First-principles data

r2SCAN meta-GGA gives LaNiPdY in Amm2, #38 a width of hyperbolic range of 0.00 eV and a mean interband ε2 from 800 to 2500 nm of 28.

r2SCAN meta-GGA gives AgMg₄Rh₂ in R-3m, #166 a width of hyperbolic range of 0.00 eV and a mean interband ε2 from 800 to 2500 nm of 40.

r2SCAN meta-GGA predicts that As₂GdNi₂ in I4/mmm, #139 has a width of hyperbolic range of 0.00 eV and a mean interband ε2 from 800 to 2500 nm of 34.

r2SCAN meta-GGA predicts that HfNbSi₂ in Pmc2₁, #26 has a width of hyperbolic range of 0.00 eV and a mean interband ε2 from 800 to 2500 nm of 35.

r²SCAN+rVV10 predicts that At₃Ba₄P in Cmmm, #65 has a width of hyperbolic range of 0.00 eV and a mean interband ε2 from 800 to 2500 nm of 6.9.

r2SCAN meta-GGA gives Ag₃Mg₂Zn₂ in C2/m, #12 a width of hyperbolic range of 0.00 eV and a mean interband ε2 from 800 to 2500 nm of 29.

r2SCAN meta-GGA predicts that Ga₄LuNi in Cmcm, #63 has a width of hyperbolic range of 0.00 eV and a mean interband ε2 from 800 to 2500 nm of 44.

r2SCAN meta-GGA gives Al₁₁La₃ in Immm, #71 a width of hyperbolic range of 0.00 eV and a mean interband ε2 from 800 to 2500 nm of 58.

r2SCAN meta-GGA gives Pt2GaSi2 in P63/mmc a width of hyperbolic range of 0.00 eV and a mean interband ε2 from 800 to 2500 nm of 27.

r2SCAN meta-GGA gives AgAu₂Pt in P4/mmm, #123 a width of hyperbolic range of 0.00 eV and a mean interband ε2 from 800 to 2500 nm of 18.

r2SCAN meta-GGA gives Ag₂InY₂ in P4/mbm, #127 a width of hyperbolic range of 0.00 eV and a mean interband ε2 from 800 to 2500 nm of 28.

r2SCAN meta-GGA predicts that LaNbN2 in Pnma has a width of hyperbolic range of 0.00 eV and a mean interband ε2 from 800 to 2500 nm of 26.

r2SCAN meta-GGA predicts that AlGa₄Mg₅ in P4/mmm, #123 has a width of hyperbolic range of 0.03 eV and a mean interband ε2 from 800 to 2500 nm of 21.

r2SCAN meta-GGA gives Ti2MoRh in P4/mmm a width of hyperbolic range of 0.00 eV and a mean interband ε2 from 800 to 2500 nm of 45.

r2SCAN meta-GGA predicts that CuRhSr₃ in P2₁/m, #11 has a width of hyperbolic range of 0.00 eV and a mean interband ε2 from 800 to 2500 nm of 22.

r2SCAN meta-GGA gives Al₂MgRh₄Zn in P4/mmm, #123 a width of hyperbolic range of 0.00 eV and a mean interband ε2 from 800 to 2500 nm of 17.

r2SCAN meta-GGA gives Y4RuPd3 in P4/mmm a width of hyperbolic range of 0.00 eV and a mean interband ε2 from 800 to 2500 nm of 30.

r2SCAN meta-GGA gives Al₄IrLa₂Rh in Amm2, #38 a width of hyperbolic range of 0.00 eV and a mean interband ε2 from 800 to 2500 nm of 33.

r2SCAN meta-GGA gives Nb4C2SbS in P-6m2 a width of hyperbolic range of 0.00 eV and a mean interband ε2 from 800 to 2500 nm of 48.

r2SCAN meta-GGA predicts that Mo₄Nb₃V in Pmmm, #47 has a width of hyperbolic range of 0.00 eV and a mean interband ε2 from 800 to 2500 nm of 38.

r2SCAN meta-GGA predicts that Al₄La₃Ni in Pmmn, #59 has a width of hyperbolic range of 0.00 eV and a mean interband ε2 from 800 to 2500 nm of 38.

r2SCAN meta-GGA predicts that Ba6Ag5 in Immm has a width of hyperbolic range of 0.00 eV and a mean interband ε2 from 800 to 2500 nm of 18.

r2SCAN meta-GGA predicts that CaGaMg₃ in P2₁/m, #11 has a width of hyperbolic range of 0.00 eV and a mean interband ε2 from 800 to 2500 nm of 38.

r2SCAN meta-GGA gives AsCoOSm in P4/nmm, #129 a width of hyperbolic range of 0.56 eV and a mean interband ε2 from 800 to 2500 nm of 5.2.